Computed values

Mo$_{2}$SSe$_{2}$Te [Cm, #8] by rVV10 -> mean atomic volume 22 Å³ per atom
HgZn$_{4}$S$_{3}$Se$_{2}$ [Imm2, #44], (100) facet, 5.9 Å film by DFT-r2SCAN -> γ$_{surf}$ 0.5 J/m2
tetragonal GeO$_{2}$, (100) facet, 11.1 Å film by DFT-PBEsol -> ionisation energy 8.3 eV
Ti4CO5 [C2/m], (100) surface, 18.3 Å film by DFT-PBEsol -> theoretical band gap 0.0 eV
Y$_{3}$Se$_{2}$ [P$\bar{3}$m1, #164], Cl$_{Se}$, 1 in 14 by DFT-r2SCAN -> substitutional energy 1.0 eV
Ta7Mo [I4/mmm], (100) surface, 9.2 Å film by r²SCAN+rVV10 -> γ$_{surf}$ 2.9 J/m2
PtAu$_{8}$ [I4/mmm, #139] by EAM (force field) -> Hill-averaged shear modulus G$_{H}$ 27.75 GPa, Hill Young's modulus E$_{H}$ 78.86 GPa, second-order elastic constant C$_{11}$ 208.0 GPa, second-order elastic constant C$_{12}$ 128.9 GPa, second-order elastic constant C$_{13}$ 158.4 GPa, second-order elastic constant C$_{33}$ 191.5 GPa
Pd$_{7}$InGe$_{2}$ [I4/mmm, #139] by OFR2 -> near-Fermi-level density of states (DOS, window half-width ≈ 0.2 eV) 0.302 states/eV per atom
Mg$_{2}$SnSiAs$_{4}$ [I$\bar{4}$, #82], Ga$_{Mg}$ (site 2 of 2), 1 in 10 by AM05 (remark: doubtful: it includes the strain energy of another functional's geometry) -> substitutional energy 1.3 eV
ScTl5S4 [C2/m], sheet, 2 layers by r²SCAN+rVV10 -> energy of cleavage 0.4 J/m2
HfTi$_{2}$GeO$_{8}$ [Immm, #71], (001) facet, 9.8 Å film by HISS -> conduction band minimum below the vacuum level 4.9 eV
ScIr2NiB [P4/mmm], neutral Ni-on-Ir antisite, 30-atom cell by DFT-HSE06 -> near-Fermi-level density of states (DOS, window half-width ≈ 0.4 eV) 0.197 states/eV per atom
Mg$_{2}$Pd$_{9}$In [P4/mmm, #123], neutral In$_{Pd}$ (site 4 of 4), 24-atom cell, from the pure elements by PET-MAD-S 1.6 (machine-learned potential) -> formation energy E$_{f}$ -0.8 eV
PbCdSnTe$_{3}$ [Imm2, #44], (100) facet, 6.6 Å film by DFT-PBEsol -> γ$_{surf}$ 0.5 J/m2
CuAgBiO$_{4}$ [P$\bar{1}$, #2] by DFT-r2SCAN (remark: doubtful) -> mean atomic volume 12 Å³ per atom
Hf$_{2}$ZrS$_{4}$Te$_{2}$ [C2/m, #12], 2D sheet, 1 layer by r²SCAN+D3(BJ) -> theoretical minimum vertical band gap 0.419 eV
Co8Ga [I4/mmm], (001) surface, 7.0 Å film by DFT-HSE06 (remark: doubtful: the cells may be in different spin or electronic states, so their differences needn't come from the stated change) -> magnetization M 1.6 μ_B/atom
Cu3Au-type Ni$_{3}$In, (311) facet, 4.4 Å film by DFT-PBEsol -> mean nearest-neighbour distance 2.403 Å, film thickness measured between the outermost atomic centers 3.792 Å, minimum interatomic distance 2.305 Å
NiCu$_{3}$O$_{6}$ [Cmmm, #65], Cl$_{O}$ (4-fold site), 1 in 18 by r²SCAN+rVV10 -> near-Fermi-level density of states (DOS, window half-width ≈ 0.4 eV) 0.328 states/eV per atom, spin polarization near the Fermi level -33.88 %, total magnetization of the cell 9.969 μB, highest spin magnetic moment among all atomic sites 0.930 μB
Sr$_{2}$SnSe$_{4}$ [Ama2, #40], Bi$_{Se}$ (4-fold site), 1 in 16 by WC (remark: doubtful: it includes the strain energy of another functional's geometry) -> substitutional energy 2.6 eV
kotulskite (PdTe) [P63/mmc], Br substituting for Te, 1 in 24 by DFT-PBEsol (remark: doubtful) -> near-Fermi-level density of states (DOS, window half-width ≈ 0.4 eV) 0.447 states/eV per atom
BeZnS$_{2}$ [I$\bar{4}$2d, #122], (110) facet, 7.2 Å film by DFT (LDA) -> ionisation energy 6.6 eV
KAsSeO$_{6}$ [P312, #149], neutral Se$_{i}$, 27-atom cell by DFT-PBEsol -> theoretical largest energy gap near the Fermi level 1.526 eV, theoretical E$_{LUMO}$ − E$_{HOMO}$ 1.526 eV
ScCoP [Pnma, #62], neutral H$_{i}$, 24-atom cell, from the pure elements by DFT-r2SCAN -> formation energy E$_{f}$ 0.2 eV
In$_{5}$N$_{2}$PAs$_{2}$ [Imm2, #44] by mBEEF (remark: doubtful: it includes the strain energy of another functional's geometry) -> formation energy from the elements -0.1 eV/atom
Ba$_{2}$La$_{2}$ZnW$_{2}$O$_{12}$ [R$\bar{3}$, #148], Nb$_{W}$, 1 in 4 by BEEF-vdW (remark: doubtful: it includes the strain energy of another functional's geometry) -> substitutional energy 0.4 eV
Sn4PSe3 [I4/mmm], (100) surface, 5.8 Å film by HISS (remark: doubtful: it includes the strain energy of another functional's geometry) -> γ$_{surf}$ 0.1 J/m2
Pd6Ag5Sn [P2/m], neutral Sn-on-Ag antisite (next to 2 Ag, 8 Pd and 2 Sn), 24-atom cell by DFT-HSE06 -> near-Fermi-level density of states (DOS, window half-width ≈ 0.4 eV) 0.250 states/eV per atom
AuCu$_{3}$ [I4/mmm, #139], (100) facet, 3.7 Å film by DFT-HSE06 -> near-Fermi-level density of states (DOS, window half-width ≈ 0.2 eV) 0.245 states/eV per atom
Ca$_{5}$Mg [P$\bar{6}$2m, #189], neutral Mg$_{i}$, 36-atom cell by DFT-r2SCAN -> largest displacement of a host atom 0.974 Å
Cu$_{2}$VS$_{4}$ [P$\bar{4}$2m, #111], 2D sheet, 1 layer by MGGAC -> near-Fermi-level density of states (DOS, window half-width ≈ 0.2 eV) 0.984 states/eV per atom
Fe2CoGe [F-43m], Mo substituting for Ge, 1 in 8 by DFT-r2SCAN -> near-Fermi-level density of states (DOS, window half-width ≈ 0.4 eV) 0.575 states/eV per atom, spin polarization near the Fermi level -32.71 %, highest spin magnetic moment among all atomic sites 2.951 μB